Computed values

Compound & Space group & Method & Result \\
\hline
Se₆SnTaTi & P3m1 & HSE03 & mean density of states in a window of roughly ±0.2 eV centred on EF 0.277 states/eV per atom \\
Ni₂VZn & P4/mmm & HSE06 & mean density of states in a window of roughly ±0.2 eV centred on EF 0.393 states/eV per atom; mean magnitude of the group velocity on the Fermi surface 5.487 10⁵ m/s; Voigt–Reuss–Hill shear modulus 88.17 GPa; polycrystalline Young's modulus (Hill) 228.8 GPa; C11 351.8 GPa; C12 81.91 GPa \\